First-principles data

amorphous InGaZnO4 (cooled at 270 K/ps), In atom (with a share of the trapped electrons; neighbours O at 2.15, 2.20, 2.20, 2.21 and 2.56 Å; nearest metal In at 2.80 Å; 4.25 Å from the defect) at interstitial H (charge -1; as a hydroxyl; nearest metals Ga at 2.3 Å, Ga at 2.8 Å, In at 3.3 Å, In at 3.3 Å and In at 3.6 Å); HSE06 on r2SCAN geometries (remark: such values missed their lab check, which had only other elements; a learned potential made the glass; metals trap two of the electrons, and in HSE06 such forms are almost never as stable as charge +1; the sign means little, as η is near 1); ¹¹⁵In NQCC (C_Q): -114 MHz; ηQ: 0.94
process HCl + Zr(OH)3(OHf(OH)3) → HfCl(OH)3 + Zr(OH)4 in the aqueous phase, un-ionized molecules at 1 M in pure water, without explicit solvation; ωB97M-V/SMD//B3LYP-D4 (remark: checked against only a few measurements); reaction Gibbs energy ΔrG at 25 °C: -38.4 kJ/mol; ΔE_rxn (electronic): -22.0 kJ/mol
amorphous In-Ga-Zn-O (In:Ga:Zn = 2:1:2), O atom (bonded to 1 In and 3 Zn at 1.90 to 2.52 Å), pristine structure from quench run 4; HSE06 on r2SCAN geometries (remark: such values missed their lab check; a learned potential made the glass); C_Q(¹⁷O): -2.85 MHz
amorphous In-Ga-Zn-O (In:Ga:Zn = 2:2:1), Zn atom (bonded to 5 O at 1.97 to 2.30 Å), pristine structure from quench run 4; r2SCAN (remark: such values missed their lab check; a learned potential made the glass); C_Q (e²qQ/h) of ⁶⁷Zn: 18.0 MHz; ηQ: 0.19
H-covered Si(001)-2×1, cell's unreacted Si-H bonds (14, held in place) around the step BH3(g) + H* → BH2* + H2(g) (at a surface Ge atom next to Ge), 2.4 nm² cell; PBEsol Born charges (remark: not checked against measurements; rough, from few k-points); integrated molar absorption coefficient summed over their IR stretching bands (before the step, field normal to the surface): 185 km/mol
the gas-phase dissociation SiH(NH2)⁺ → SiH + NH2⁺; ωB97M-V//ωB97X-D3(BJ) (remark: not checked against measurements); ΔE_diss(0 K): 7.21 eV
disordered RuO2 on Ru(0001) with an OH density of 3.8 nm⁻² (ruthenium native-oxide model), reaction WF6 → WF5* + F* (with further changes of bonds), supercell area of 1.57 nm²; optB88-vdW//r2SCAN+rVV10 (remark: r2SCAN+rVV10 missed its lab check on barriers; includes a rearrangement of the surface; its electronic state is in doubt; one patch of a glass that a learned potential made); surface reaction barrier starting from the adsorbed state: 0.53 eV
HNEtMe adsorbed on bare W(110), coverage 0.88 per nm², intact; rev-vdW-DF2 (remark: the same calculation in r2SCAN+rVV10 missed its lab check); adsorbate binding energy Eb (more negative = stronger binding): -1.40 eV
Tl (thallium) (Im-3m, no. 229), cell and coordinates from the r²SCAN meta-GGA; PBEsol (remark: the lattice has imaginary phonons at 295 K in one or more functionals); product of bulk resistivity and electron mean free path, ρ₀λ, for constant mean free path: 9.59 ×10⁻¹⁶ Ω m²
gaseous BrF⁺, doublet, cation of: bromine monofluoride; ωB97X-D3(BJ); d(Br–F): 1.670 Å
missing O atom with 2 F atoms added, near the boundary of amorphous SiO2 on amorphous InGaZnO4, z = 1.3 Å into amorphous InGaZnO4, with z = 0 at interface 1; r2SCAN (remark: one site in one model; not checked against measurements); passivation energy gain relative to 2 free F atoms (positive = bound), for charge 0 both with and without the added atoms: 9.72 eV
H2O adsorbed on Si-terminated TaSi2(10-12); rev-vdW-DF2; minimum adsorbate–surface O–Ta distance: 2.42 Å; O–H bond length in the adsorbate: 0.98 Å
otherwise H-covered 4H-SiC(000-1) with bilayer steps, reaction SiH3CH3(g) → SiH2CH3* + H* (dissociative adsorption) at two neighbouring atoms of a step's edge (bare Si and bare Si), 2.62 nm² cell; ωB97M-V//r2SCAN+rVV10 (remark: r2SCAN+rVV10 missed its lab check on barriers; a barrierless path may exist; a spin crossing wasn't calculated; its electronic state is in doubt); barrier height referenced to the adsorbed state: 0.14 eV; reverse activation barrier Ea(rev): 3.20 eV; maximum uphill energy along the reaction pathway, from any state to any later one: 0.14 eV
clean m-HfO2(-111), surface O atom (bonded to O and 2 Hf; 1.5 Å below the adsorbate-free surface's top heavy atom; one of 2 alike) beside reacted XeF2 (split into Xe (on Hf) and 2 × F (on Hf)), surface coverage 0.76 nm⁻²; HSE06 ΔSCF on r2SCAN+rVV10 geometries (remark: its lab check passed, but had no case like this; other products may be lower; less sure, as electrons probably drifted into a level that the hole pulls down); O 1s XPS binding energy referred to the vacuum level of the surface before adsorption and calibrated to a single measured peak: 537.34 eV; XPS chemical shift of O 1s from the substrate component: 1.86 eV
bare Rh(111), reaction aniline → NHPh* + H* (by N-H scission), 0.99 nm² cell, gas at 10 Pa; transition-state theory on rev-vdW-DF2//r2SCAN+rVV10 (remark: this method missed its lab check on sticking probabilities; assumes that the H is carried off; its electronic state is in doubt; r2SCAN+rVV10's magnetism here may be an artefact); log10 of the net rate per site in s⁻¹ at 150 °C, ignoring competing reactions: 3.1; log10 of the net rate per site in s⁻¹ at 250 °C, ignoring competing reactions: 4.3; log10 of the net rate per site in s⁻¹ at 350 °C, ignoring competing reactions: 4.3; log10 of the net rate per site in s⁻¹ at 450 °C, ignoring competing reactions: 4.3
Si3Ge (space group P-4m2) in which B replaces 2.08% of the Si atoms (7.5×10²⁰ cm⁻³), ordered alloy, periodic array of neutral dopants, site beside 4 Si, at the undoped r2SCAN lattice, site symmetry -42m, no spin-orbit coupling; r2SCAN (remark: the same calculation in HSE06 missed its lab check; another form is close in energy, and other methods may prefer it); optical hole mass with EF shifted rigidly in the undoped host bands to give the same hole count: 0.344 m_0; unscreened Drude plasma frequency of the pure host with equivalent rigid-band hole doping: 1.74 eV
α-Al2O3(0001) (hydroxylated, bridging OH: 15.3 nm⁻²), band of the C-H stretch of CH bonded to two C (the lower in wavenumber of 2 such; 2 modes per cell) at the reacting site after the step O-H* + Hf(MeCp)2Me(OMe) → O-Hf(MeCp)2(OMe)* + CH4, simulation cell of 1.4 nm²; r2SCAN+rVV10 (remark: such values missed their lab check in r2SCAN+rVV10; the product may have lower forms); ω_harm (intensity-weighted mean): 3172 cm⁻¹; anharmonic frequency (Morse estimate): 3045 cm⁻¹; harmonic freq. (deuterated, H → D): 2345 cm⁻¹
Hf0.5Zr0.5O2 in the tetragonal P42/nmc structure with Zn replacing 6.25% of the cations, charge-balanced by vacancies on 3.12% of the O sites, stress-free, Hf15Zr15Zn2O62 SQS supercell, one configuration; LDA (remark: the same calculation in r2SCAN+rVV10 missed its lab check); mean static dielectric constant at fixed strain: 36.6; lowest principal static dielectric constant at constant strain: 21.5; intermediate principal static dielectric constant at constant strain: 39.9; highest principal static k value at fixed strain: 48.4
TiSi (titanium monosilicide) (Pnma, no. 62), free-standing [100] nanowire (d = 0.42 nm), modeled as a periodic Ti3Si3 cell of 6 atoms; PBEsol on rescaled r2SCAN geometries (remark: partly reconstructed from the ideal cut); broadened density of states at the Fermi level (EF in the band gap): 0.0629 states/(eV atom)
AlN (wurtzite), Nd content 25% of cation sites, 0 GPa, one Al36Nd12N48 quasirandom supercell, spatially uniform +P to −P switching through P6_3/mmc; r2SCAN+rVV10 (remark: 4f levels left out); saddle-point volume per cation site: 24.24 Å³; axial ratio c/a at the transition state: 1.307; calculated electronic band gap (at the transition state): 1.7 eV
bare Ru(0001), reaction Ru(chd)(CO)3 → C9H7O3Ru* + H* (by C-H scission; Ru(chd)(CO)3 = tricarbonyl(1,3-cyclohexadiene)ruthenium) at a full inhibitor layer of acetylacetone (enol) (bound by Hacac → C5H7O2* + ½ H2; 2.5 per nm²), less one molecule per cell,, 1.57 nm² cell, gas at 10 Pa; transition-state theory on rev-vdW-DF2//r2SCAN+rVV10 (remark: not checked against measurements; assumes that the H is carried off; with estimated vibrations); log10 of the net rate per site in s⁻¹ at 150 °C, ignoring competing reactions: -1.0; log10 of the net rate per site in s⁻¹ at 250 °C, ignoring competing reactions: 1.7; log10 of the net rate per site in s⁻¹ at 350 °C, ignoring competing reactions: 3.4
La-substituted m-phase HfO2 (P21/c) with a La cation fraction of 6.25% and a compensating O-vacancy fraction of 1.56%, in-plane lattice fixed to the polar phase's (001) plane at -3% biaxial strain, most stable orientation of this phase, one Hf30La2O63 special quasirandom structure; r2SCAN (remark: not checked against measurements); min(apc, bpc, cpc): 4.905 Å; median of the three pseudocubic lattice parameters: 5.123 Å; largest pseudocubic lattice parameter: 5.423 Å
ordered Hf0.5Zr0.5O2 (Pc, no. 7), H in an interstitial position, polar orthorhombic phase, Hf and Zr in alternate (001) planes, charge +1, C1 symmetry, local vibrational mode: the 2nd highest of 3, a bend or wag of H across its bond to O; RPBE at r2SCAN's lattice; ν_harm: 940 cm⁻¹
V_O in amorphous In-Ga-Zn-O (In:Ga:Zn = 4:2:3 at. ratio), 168-atom supercell, sample 3, EF at the CBM, referenced to ½O2; HSE06 (relaxed in HSE06) (remark: a learned potential made the glass; not checked against measurements); site-minimum formation energy, charge 0: 2.34 eV
dried amorphous SiO2, with strained, exposed Si and 1.4 free OH per nm², C atom (bonded to 3 H and C; one of 2 alike) of intact adsorbed acetylacetone (enol), coverage 0.69 per nm²; PBEsol ΔSCF on r2SCAN+rVV10 geometries (remark: not checked against measurements; one small patch, and a learned potential made the glass; the surface is metastable, as it has a lower form; at best metastable, as a reacted form is lower); C 1s binding energy shift relative to C bonded to 3 H and C in gas-phase Hacac (1.50 Å from its heavy neighbor): 0.37 eV
the gas-phase ligand exchange SiHCl3 + AlCl3 → SiCl4 + AlHCl2; ωB97M-V//ωB97X-D3(BJ); Eckart κ(T) for the highest transition state at T = 100 °C: 1; Eckart κ(T) for the highest transition state at T = 200 °C: 1; Eckart κ(T) for the highest transition state at T = 300 °C: 1; Eckart κ(T) for the highest transition state at T = 400 °C: 1
bare (111)B face of GaAs reconstructed with 2×2 periodicity, reaction GaCl(g) → GaCl* (adsorption of a growth species), surface supercell of 1.66 nm²; RPBE//r2SCAN+rVV10 (remark: not checked against measurements; a bond of the slab itself opens); reaction energy for adsorption (negative if exothermic): -0.26 eV
intermediate in the aqueous cleavage of the Si-Cl bond of Si(OSiH3)(OH)2-Cl (a cluster model of SiO2 with leftover Cl) by water (helped by HF), 3 further explicit waters, etchant at 1 mol/L, associative path; at this point: adduct; B3LYP-D4/C-PCM; interatomic distance r(Si-Cl) for the bond to the departing group: 2.460 Å
F⁻-mediated hydrolysis of the Si–O linkage in the SiO2 model compound SiF3-OSi(OH)3 under aqueous conditions, 3 added explicit waters, c(etchant) = 1 mol/L, associative path instead of the lowest path located; r2SCAN-D4/SMD//B3LYP-D4 (remark: this method missed its lab check); largest free energy barrier at 25 °C measured from the reactants or any preceding minimum: 67.8 kJ/mol
gas-phase reaction SiH3(iPr) → SiH4 + propene; transition-state theory on ωB97M-V//PBE0-D3(BJ) (remark: not checked against measurements); log10 of the high-pressure-limit unimolecular rate constant k∞ in s⁻¹ at 200 °C: -23.7; log10 of the high-pressure-limit unimolecular rate constant k∞ in s⁻¹ at 300 °C: -17.3; log10 of the high-pressure-limit unimolecular rate constant k∞ in s⁻¹ at 400 °C: -12.8
beta-silicon nitride (P63/m, no. 176), B-for-Si substitution, charge 0, spin 1/2, about Cs symmetry, nucleus: N with 1 B at 1.74 Å and 2 Si at 1.81 Å, with the most spin; r2SCAN on HSE06 geometries; CQ(¹⁴N): 2.79 MHz; net spin within the atom's Voronoi cell: 0.676 electrons
amorphous HfO2 between Ti3AlC(001) electrodes, mean line of the regular C atoms inside the electrode in a stack; r2SCAN ΔSCF (remark: one small model of the interface); BE(C 1s) from the Fermi level after calibration against a single measured line: 282.10 eV